* Rh [Fm-3m], randomly placed P atoms on Rh sites, 5.8 per 100 lattice sites: DFT (PBEsol) d_min(P–P) 3.14 Å, d_min(P–Rh) 2.32 Å, d_min(Rh–Rh) 2.52 Å
* Mo80P20 in the amorphous state, melt-quenched: DFT (PBEsol) (remark: a learned potential made the glass) closest P···P contact 2.79 Å, minimum P–Mo nearest-neighbour separation 2.29 Å, closest Mo···Mo contact 2.36 Å
* CoSi [P213, no. 198], phosphorus atoms randomly occupying silicon lattice sites, 6.2 per 100 lattice sites, or 12% of the Si sites: DFT (PBEsol) d_min(P–P) 2.78 Å, d_min(P–Si) 2.69 Å, d_min(P–Co) 2.24 Å, d_min(Si–Si) 2.64 Å, d_min(Si–Co) 2.28 Å, d_min(Co–Co) 2.60 Å
* Ir [Fm-3m, no. 225], phosphorus atoms randomly occupying iridium lattice sites, 2.9 per 100 lattice sites: DFT (PBEsol) d_min(P–P) 3.17 Å, d_min(P–Ir) 2.27 Å, d_min(Ir–Ir) 2.59 Å